First-principles data

Ir(111), with a quarter layer of O in fcc hollows (2×2), surface Ir atom (bonded to O and 9 Ir, and to Ru of the adsorbate; 1.1 Å below the adsorbate-free surface's top heavy atom; one of 3 alike) beside the adsorbed product of the step RuCp2 → Ru(C5H5)* + C5H5*, coverage 0.98 per nm² / RPBE ΔSCF on r2SCAN+rVV10 geometries (remark: its lab check passed, but had no case like this; the product may have lower forms) / E_B(Ir 4f7/2) (E_F = 0, calibrated to one experimental line) 60.84 eV / ΔE_B(Ir 4f7/2) relative to the substrate line 0.03 eV